GaCo3Sc2 (P6_3/mmc, No. 194)
functional: r2SCAN
cell parameter a: 4.937 angstrom
lattice parameter c: 8.263 angstrom
D_calc: 6.407 g/cm³
mean nearest-neighbour distance: 2.575 angstrom
minimum distance between any two atoms: 2.379 angstrom

PdPt2Co (P4/mmm, No. 123), (110)-oriented surface, 7.6 Å film
functional: HSE06
calculated E_gap: 0.00 eV

Al3Cu2Sc (P6/mmm, No. 191)
functional: PBEsol
cell volume per atom: 15.5 Å^3/atom

ReMoS3Te (Pm, No. 6), Sb_Mo defect (3-fold site), 1 in 4
functional: vdW-DF-C09
density of electronic states g(E) within roughly 0.4 eV on either side of the Fermi level: 0.351 states/eV per atom

W3SnSe8 (P-3m1, No. 164)
functional: optB88-vdW
remark: doubtful: it includes the strain energy of another functional's geometry
E_mix (ref. SnSe2 and WSe2, both P-3m1): 99.47 meV per atom

Sr2Ni3 (Cmce)
functional: mBEEF
density of electronic states g(E) within roughly 0.4 eV on either side of the Fermi level: 0.739 states/eV per atom

Sn9Cu10Cd2Au3La6 (C2, No. 5), middle pair
functional: r²SCAN+SOC
remark: doubtful: it includes the strain energy of another functional's geometry
E_int of the pair (< 0 for attraction): -0.053 eV

Ga2In2STe5 (Cm, No. 8), (010)-oriented surface, 8.3 Å film
functional: HISS
calculated direct band gap: 2.345 eV

ZrTl2Br6, thin film exposing the (001) face, about 12 Å thick (on the ordered crystal's own axes), with Cl for the outermost Br
functional: PBEsol
conduction band minimum below the vacuum level: 4.06 eV

Ru3LaBa4O12 (C2/m, No. 12), Mn_Ru defect (site 1 of 2), 1 in 6
functional: r²SCAN+rVV10
density of electronic states g(E) within roughly 0.4 eV on either side of the Fermi level: 0.238 states/eV per atom
near-EF spin polarization: -61.66 %
total magnetization of the cell: 12.99 μB
maximum atom-resolved spin moment: 2.521 μB

Al2Fe3Si (P6_3/mmc, No. 194), (10-10)-oriented surface, 8.3 Å film
functional: r²SCAN+rVV10
calculated E_gap: 0.00 eV

Ti2ZrHfAs2 (I4mm, No. 107)
functional: HSE06
density of electronic states g(E) within roughly 0.2 eV on either side of the Fermi level: 0.371 states/eV per atom

SnTa8 (I4/mmm, No. 139), (110)-oriented surface, 6.9 Å film
functional: HSE06
calculated E_gap: 0.00 eV

RhTiAs (P31m, No. 157), neutral V_As defect (next to 6 Rh and 3 Ti), 27-atom cell
functional: rev-vdW-DF2
density of electronic states g(E) within roughly 0.4 eV on either side of the Fermi level: 0.780 states/eV per atom

WNb2Zr2C5 (Cm, No. 8), neutral W_Nb defect (site 2 of 2), 30-atom cell
functional: TM
density of electronic states g(E) within roughly 0.4 eV on either side of the Fermi level: 0.311 states/eV per atom

NiSiP2 (P-4m2, No. 115), neutral V_P defect, 32-atom cell
functional: HSE06
density of electronic states g(E) within roughly 0.4 eV on either side of the Fermi level: 0.287 states/eV per atom